Simulation summary

Within rev-vdW-DF2, the reaction Mo(N(CH3)2)4* → Mo(N(CH3)2)3* + N(CH3)2* on Si-terminated tetragonal MoSi2(112) precovered with 1.2 N(CH3)2 per nm² (A = 1.65 nm²) (remark: the saddle has no imaginary mode on a rigid slab; the barrier may be too low, as DFT didn't follow the whole path) is found to have a length of the breaking Mo-N bond in the transition state of 2.96 Å, a transition-state net Bader charge of the adsorbate of -0.77 e and a zero-point energy correction to the forward activation energy of -0.02 eV.
Within rev-vdW-DF2, the dissociation of adsorbed MoO₂NBr into adsorbed MoO₂Br and N on Mo/N-terminated β-Mo₂N(001) is found to have a length of the breaking Mo-N bond in the transition state of 3.22 Å, a magnitude of the imaginary frequency at the transition state in the rigid-slab approximation of 161 cm⁻¹, a transition-state net Bader charge of the adsorbate of -1.92 e and a zero-point energy correction to the forward activation energy of -0.02 eV.